Calculated properties

Fe3Co2Ni (010) surface (Cmmm), 5.8 Å film by EAM (force field) => E_surf 1.7 J/m^2
fluorite-type CoSi2 (111) surface, 12.4 Å film by PBE => E_surf 1.4 J/m^2